Computed values

amorphous InZnO_x (In/Zn = 1/3), Zn atom (bonded to 5 O; to 4 O without the defect; 3.83 Å from the defect) at an O vacancy with one H 3.7 Å away (charge -1; as H on metal; the missing O was bonded to 4 Zn; the metals nearest to the vacant site are Zn at 1.3 Å, Zn at 1.7 Å, Zn at 1.7 Å, Zn at 2.8 Å and In at 3.3 Å) by r2SCAN (remark: not checked against measurements; a learned potential made the glass; it may ionize in a larger cell; metals trap two of the electrons, and in HSE06 such forms are almost never as stable as charge +1; includes a lasting rearrangement of the glass; without the cell's charged background, about 0.2 eV higher per unit of positive charge; with the core hole its sign may differ) -> ΔEB(Zn 1s, initial state) with respect to the pristine-film Zn average -0.34 eV, initial-state Zn 1s core-level shift (CLS) from the same atom's binding energy in the pristine structure -0.27 eV
amorphous GaZnO_x (Ga/Zn = 2/1), Zn atom (bonded to 5 O; to 4 O without the defect; 3.81 Å from the defect) at an O vacancy holding one H (charge -1; as H on metal; the missing O was bonded to 2 Ga and 1 Zn; nearest metals Ga at 1.8 Å, Ga at 1.9 Å, Ga at 3.1 Å, Ga at 3.1 Å and Zn at 3.3 Å) by r2SCAN (remark: not checked against measurements; a learned potential made the glass; metals trap two of the electrons; without the cell's charged background, about 0.2 eV higher per unit of positive charge; with the core hole its sign may differ) -> ΔEB(Zn 1s, initial state) with respect to the pristine-film Zn average -0.09 eV, initial-state Zn 1s core-level shift (CLS) from the same atom's binding energy in the pristine structure -0.06 eV
In-Ga-Zn oxide (amorphous, 1:3:6 metal atomic ratio), Zn atom (bonded to 3 O; to 4 O without the defect; 1.58 Å from the defect) at an O vacancy (charge 0; the missing O was bonded to 2 Ga and 2 Zn; nearest metals Ga at 1.5 Å, Zn at 1.6 Å, Zn at 2.3 Å, Ga at 2.7 Å and Ga at 3.5 Å) by r2SCAN (remark: not checked against measurements; a learned potential made the glass; with the core hole its sign may differ) -> ΔEB(Zn 1s, initial state) with respect to the pristine-film Zn average 0.89 eV, initial-state Zn 1s core-level shift (CLS) from the same atom's binding energy in the pristine structure 0.63 eV
amorphous Ga-Zn oxide (Ga:Zn = 1:5), Zn atom (bonded to 4 O; 3.48 Å from the defect) (the higher in shift of 2 such) at an O vacancy with one H 2.8 Å away (charge -1; as H on metal; the missing O was bonded to 1 Ga and 2 Zn; the metals nearest to the vacant site are Zn at 1.5 Å, Ga at 1.6 Å, Zn at 1.9 Å, Zn at 3.2 Å and Zn at 3.5 Å) by r2SCAN (remark: not checked against measurements; a learned potential made the glass; metals trap two of the electrons, and in HSE06 such forms are almost never as stable as charge +1; without the cell's charged background, about 0.2 eV higher per unit of positive charge; with the core hole its sign may differ) -> ΔEB(Zn 1s, initial state) with respect to the pristine-film Zn average 0.00 eV, initial-state Zn 1s core-level shift (CLS) from the same atom's binding energy in the pristine structure -0.18 eV
In-Ga-Zn oxide (amorphous, 2:1:3 metal atomic ratio), Zn atom (bonded to 4 O; to 5 O without the defect; 2.43 Å from the defect) at an O vacancy holding one H (charge -1; as H on metal; the missing O was bonded to 1 In and 3 Zn; nearest metals Zn at 2.0 Å, Zn at 2.2 Å, In at 2.2 Å, Zn at 2.4 Å and Zn at 3.2 Å) by r2SCAN (remark: not checked against measurements; a learned potential made the glass; it may ionize in a larger cell; metals trap two of the electrons, and in HSE06 such forms are almost never as stable as charge +1; without the cell's charged background, about 0.2 eV higher per unit of positive charge; with the core hole its sign may differ) -> ΔEB(Zn 1s, initial state) with respect to the pristine-film Zn average 0.34 eV, initial-state Zn 1s core-level shift (CLS) from the same atom's binding energy in the pristine structure 0.57 eV
amorphous GaZnO_x (Ga/Zn = 1/2), Zn atom (bonded to 4 O; 3.43 Å from the defect) at an O vacancy (charge 0; the missing O was bonded to 3 Ga; nearest metals Ga at 1.4 Å, Ga at 1.7 Å, Ga at 2.4 Å, Zn at 3.4 Å and Zn at 3.7 Å) by r2SCAN (remark: not checked against measurements; a learned potential made the glass; includes a lasting rearrangement of the glass; with the core hole its sign may differ) -> ΔEB(Zn 1s, initial state) with respect to the pristine-film Zn average -0.09 eV, initial-state Zn 1s core-level shift (CLS) from the same atom's binding energy in the pristine structure -0.34 eV
amorphous GaZnO_x (Ga/Zn = 1/1), Zn atom (bonded to 4 O; 3.49 Å from the defect) at an O vacancy holding one H (charge -1; as H on metal; the missing O was bonded to 2 Ga and 2 Zn; nearest metals Ga at 1.1 Å, Ga at 1.7 Å, Zn at 2.3 Å, Zn at 2.4 Å and Zn at 3.5 Å) by r2SCAN (remark: not checked against measurements; a learned potential made the glass; metals trap two of the electrons; without the cell's charged background, about 0.2 eV higher per unit of positive charge; with the core hole its sign may differ) -> ΔEB(Zn 1s, initial state) with respect to the pristine-film Zn average -0.36 eV, initial-state Zn 1s core-level shift (CLS) from the same atom's binding energy in the pristine structure -0.03 eV